Simulation summary

When Co(0001) on TiO2(101) (rutile structure) is calculated with r²SCAN+rVV10 (remark: this method failed a lab check: a work of adhesion's change between two substrates), the ideal work of separation is 1.35 J m-2, the min(W$_{sep}$, 2γ_metal) is 1.35 J m-2 and the equilibrium contact angle is 118 °.